DFT results

Calculations on La(Zr)–C(O) in monoclinic ZrO2 (P21/c) (charge 0, spin 1/2, on the O site with 4 Zr at a mean 2.21 Å, about C1 symmetry, nucleus: Zr with 6 O at 2.02 to 2.39 Å and 1 C at 2.15 Å, 2.15 Å from the atom with the most spin) with DFT-HSE06 (remark: the isotropic part lacks core polarization) yield a ⁹¹Zr anisotropic hyperfine coupling constant b (A∥ = a + 2b) of -1.34 MHz. With DFT-HSE06, we obtain for La(Zr)–F(O) in ordered Hf0.5Zr0.5O2 (Pc) (polar orthorhombic phase, Hf and Zr in alternate (001) planes, charge -1, spin 1/2, on the O site with 1 Hf and 2 Zr at a mean 2.11 Å, about C1 symmetry, nucleus: Zr with 7 O at 2.07 to 2.22 Å, 3.3 Å from the atom with the most spin) (remark: hardly checked against measurements for such a metal; this charge is never the stable one; the orbital term is left out, and may be large; the isotropic part lacks core polarization) a ⁹¹Zr anisotropic hyperfine coupling constant b (A∥ = a + 2b) of -3.10 MHz.